Calculated properties

At the DFT (r2SCAN) level, Li3CoFeS4 (Cm) shows a largest atomic moment of 3.52 μB, a magnetisation of 0.00 T and a lead of parallel spins over the best other order of -166 meV per magnetic atom.